Computed values

CdZn2SeS2 [Cc]
functional: SCAN
remark: doubtful: it includes the strain energy of another functional's geometry
excess enthalpy over a mechanical mixture of Cc CdZn2Se3 and Cc CdZn2S3: 4.733 meV/atom

CdZn2Se2S [Cc]
functional: MS-B86bl
remark: doubtful: it includes the strain energy of another functional's geometry
excess enthalpy over a mechanical mixture of Cc CdZn2Se3 and Cc CdZn2S3: 1.100 meV/atom